First-principles data

ordered PtSi₀.₂₅Ge₀.₇₅ in Pm ((100) in-plane biaxial strain of -0.5%) was studied in PBEsol, where its first-shell Ge bond distance (max.) equals 2.986 angstrom and its out-of-plane strain normal to (100) equals 0.579 %. Within r²SCAN, Si2GeO6 in C222 (+2% biaxial strain in the (001) plane) is found to have a first-shell Ge bond distance (max.) of 1.732 angstrom and an out-of-plane strain normal to (001) of -2.532 %.